(11-20) AuAg surface (P-6m2, #187), 5.9 Å thick film; DFT (PBE); work function 4.58 eV
(110) LaPtGe surface (I4<sub>1</sub>md, #109), 4.6 Å thick film; WC; work function 3.11 eV
(001) BaNi<sub>2</sub>As<sub>2</sub> surface (C2/m, #12), 3.9 Å thick film; optB88-vdW; work function 4.58 eV
NiSi, thin (100)-oriented layer, ~8 Å thick, outermost Si replaced by Ge; DFT-LDA; work function 4.94 eV
HfZr2TaS8, Lu substituting for Zr (site 1 of 2) in a sheet, 1 in 4; DFT (PBEsol); work function 5.36 eV
(10-10) Mg<sub>2</sub>Sn surface (P-62m, #189), 4.9 Å thick film; DFT-LDA; work function 3.78 eV
(11-20) Ge<sub>2</sub>SiC surface (P3m1, #156), 5.3 Å thick film; DFT (PBEsol); work function 5.03 eV
Ta<sub>3</sub>Te<sub>5</sub>S, two-dimensional crystal; DFT (PBEsol) (remark: doubtful); work function 4.56 eV
Zr3Al (Pm-3m), (111) surface, 5.1 Å film; DFT (PBE); work function 3.97 eV
(010) Nb<sub>2</sub>AsP surface (Imm2, #44), 6.8 Å thick film; revPBE; work function 4.47 eV
(10-11) Ir<sub>4</sub>Cd surface (R-3m, #166), 9.5 Å thick film; DFT-LDA; work function 4.77 eV
(11-20) Ga<sub>2</sub>PSb surface (R-3m, #166), 7.4 Å thick film; DFT (PBE); work function 4.25 eV
(100) La<sub>2</sub>Ni<sub>2</sub>In surface (P4/mbm, #127), 7.5 Å thick film; DFT (PBEsol); work function 2.66 eV
(10-10) SnGe surface (P-3m1, #164), H-capped slab of thickness 7.6 Å; DFT (PBE) (remark: doubtful); work function 4.33 eV
VCrAs₂(010) slab (#26), film thickness 6.2 Å; DFT-LDA; work function 3.58 eV
TlH, two-dimensional crystal; MS2; work function 4.29 eV